DFT-PBEsol predicts that AlIn2P2As (P-3m1) has a C33 of 124.3 GPa, a C44 of 47.05 GPa, a νH of 0.314, a polycrystalline longitudinal sound velocity of 4.926 km s⁻¹, a speed of sound (shear waves, polycrystal) of 2.566 km s⁻¹ and an elastic Debye temperature θD of 317.2 K.
DFT-PBEsol predicts that NbTiGeC (P-6m2) has a C33 of 295.1 GPa, a C44 of 139.9 GPa, a νH of 0.295, a polycrystalline longitudinal sound velocity of 6.649 km s⁻¹, a speed of sound (shear waves, polycrystal) of 3.585 km s⁻¹ and an elastic Debye temperature θD of 500.4 K.
DFT-PBEsol predicts that ordered HfZn0.5Cd0.5 (P4/mmm) has a C33 of 148.3 GPa, a C44 of 78.24 GPa, a directionally averaged bare plasma frequency of 4.789 eV, a ħω_p,ab of 5.195 eV, a Drude plasma frequency for light polarized along c of 3.850 eV and a ρ × λ (directional average) of 11.28 10⁻¹⁶ Ω m².
hybrid DFT (HSE06) gives Zn2Co2Ge (P-3m1) a C33 of 255.7 GPa, a C44 of 48.48 GPa, a νH of 0.319, a polycrystalline longitudinal sound velocity of 5.290 km s⁻¹, a speed of sound (shear waves, polycrystal) of 2.727 km s⁻¹ and an elastic Debye temperature θD of 383.6 K.
DFT-PBEsol predicts that InRh3CaGe (P-6m2) has a C33 of 264.3 GPa, a C44 of 69.12 GPa, a directionally averaged bare plasma frequency of 5.177 eV, a ħω_p,ab of 2.734 eV, a Drude plasma frequency for light polarized along c of 8.089 eV and a ρ × λ (directional average) of 12.09 10⁻¹⁶ Ω m².
DFT-PBEsol gives SnGeSiO6 (P312) a C33 of 338.4 GPa, a C44 of 135.6 GPa, a νH of 0.259, a polycrystalline longitudinal sound velocity of 8.195 km s⁻¹, a speed of sound (shear waves, polycrystal) of 4.675 km s⁻¹ and an elastic Debye temperature θD of 726.0 K.
DFT-PBEsol predicts that HfTi2SiC4 (P3m1) has a C33 of 207.9 GPa, a C44 of 49.72 GPa, a νH of 0.352, a polycrystalline longitudinal sound velocity of 6.588 km s⁻¹, a speed of sound (shear waves, polycrystal) of 3.149 km s⁻¹ and an elastic Debye temperature θD of 450.9 K.
DFT-PBEsol gives MgSnN2 (magnesium tin nitride) (I-42d) a C33 of 173.0 GPa, a C44 of 95.88 GPa, a νH of 0.301, a polycrystalline longitudinal sound velocity of 6.390 km s⁻¹, a speed of sound (shear waves, polycrystal) of 3.411 km s⁻¹ and an elastic Debye temperature θD of 471.3 K.
DFT-PBEsol gives RuYLa2Ba (P4/mmm) a C33 of 70.19 GPa, a C44 of 15.29 GPa, a directionally averaged bare plasma frequency of 2.906 eV, a ħω_p,ab of 2.890 eV, a Drude plasma frequency for light polarized along c of 2.939 eV and a ρ × λ (directional average) of 20.84 10⁻¹⁶ Ω m².
hybrid DFT (HSE06) gives Ga3Sc2La (P4/mmm) a C33 of 109.8 GPa, a C44 of 64.81 GPa and a νH of 0.254.
DFT-PBEsol predicts that Tl6Si5 (R-3c) has a C33 of 82.92 GPa, a C44 of 20.41 GPa, a νH of 0.326, a polycrystalline longitudinal sound velocity of 3.010 km s⁻¹, a speed of sound (shear waves, polycrystal) of 1.530 km s⁻¹ and an elastic Debye temperature θD of 174.2 K.
DFT-PBEsol gives MoNb5 (P4/mmm) a C33 of 288.7 GPa, a C44 of 27.86 GPa, a directionally averaged bare plasma frequency of 7.765 eV, a ħω_p,ab of 8.021 eV, a Drude plasma frequency for light polarized along c of 7.227 eV and a ρ × λ (directional average) of 5.230 10⁻¹⁶ Ω m².